Calculated properties

the aqueous equilibrium [Pd(C6H5N3)(H2O)3]²⁺ ⇌ [Pd(C6H4N3)(H2O)3]⁺ + H⁺, ligand, in any protonation state: benzotriazole
functional: r²SCAN-D4/SMD//B3LYP-D4 with no outer waters and a literature proton hydration energy
remark: the same calculation in ωB97M-V/SMD missed its lab check; the method's mean absolute error on like measurements is 4.0 log units
−log K_a at 25 °C: -1.1

aqueous-phase conversion of [VO2Cl2]⁻ to [VO2Cl2(OH)]²⁻ that consumes H2O and liberates H⁺
functional: r²SCAN-D4/SMD//B3LYP-D4 with 12 explicit outer waters
remark: the same calculation in ωB97M-V/SMD missed its lab check; the method's mean absolute error on like measurements is 2.6 log units
−log K_a at 25 °C: 5.2

acid dissociation [Mn(HO2)(H2O)5]⁺ ⇌ [Mn(HO2)(OH)(H2O)4] + H⁺ in water, ligand, in any protonation state: peroxide
functional: r²SCAN-D4/SMD//B3LYP-D4 with 12 explicit outer waters
remark: the same calculation in ωB97M-V/SMD missed its lab check; the method's mean absolute error on like measurements is 2.6 log units
−log K_a at 25 °C: 6.4

loss of H⁺ from [Cu(C2H3N3)(H2O)5]²⁺ to form [Cu(C2H2N3)(H2O)5]⁺ in aqueous solution, ligand, in any protonation state: 1,2,4-triazole
functional: ωB97M-V/SMD//B3LYP-D4 with no outer waters and a literature proton hydration energy
remark: this method missed its lab check; the method's mean absolute error on like measurements is 4.1 log units
−log K_a at 25 °C: 3.9
standard reaction free energy ΔG° at 25 °C: 22.1 kJ mol⁻¹